Computed values

the reaction Si3H8* → SiH3SiH2SiH2* + H* on Si-terminated tetragonal WSi2(112) / RPBE//rev-vdW-DF2 (remark: the reactant is unbound in this method, so this means little) / activation barrier from the adsorbed reactant: 0.42 eV